r²SCAN run on Sr2Ca2Zn (#139) finished: nearest-neighbour bond length d(Ca–Zn) = 3.24 Å, Sr–Sr nearest-neighbor distance = 3.88 Å
r²SCAN run on Sc4As3Te (#194) finished: electronic density of states N(E_F) with SO coupling = 0.23 per eV per atom
r²SCAN run on TaPdAl (I4mm) finished: occupation n_5d per Ta atom = 4.1, DOS-weighted average of E − E_F over occupied Ta 5d states = -2.36 eV, occupation n_4d per Pd atom = 9.3, DOS-weighted average of E − E_F over occupied Pd 4d states = -4.08 eV, occupation n_3p per Al atom = 2.2, DOS-weighted average of E − E_F over occupied Al 3p states = -4.03 eV
r²SCAN run on La2MnRh3Sb4 (#115), Mössbauer hyperfine parameters of 121Sb finished: average Mössbauer isomer shift (IS) referenced to InSb = 1.76 mm/s